{"compound": "BaTa2O6", "space_group": "Cmcm", "system": "temperature: 300", "method": "HSE06 hybrid DFT", "c-axis κl at T = 300 K obtained by solving the BTE at the HSE06 level [W/m·K]": 1.40}
{"compound": "CdMg2Se3", "space_group": "Cmc21, no. 36", "system": "temperature: 300", "method": "HSE06 hybrid DFT", "c-axis κl at T = 300 K obtained by solving the BTE at the HSE06 level [W/m·K]": 7.18}
{"compound": "CdAg2GeTe2Se2", "space_group": "C2, no. 5", "system": "temperature: 300", "method": "HSE06 hybrid DFT", "c-axis κl at T = 300 K obtained by solving the BTE at the HSE06 level [W/m·K]": 1.01}
{"compound": "InGaO2", "space_group": "Ima2", "system": "temperature: 300, grain: 20", "method": "HSE06 hybrid DFT", "c-axis κl at T = 300 K obtained by solving the BTE at the HSE06 level [W/m·K]": 1.37}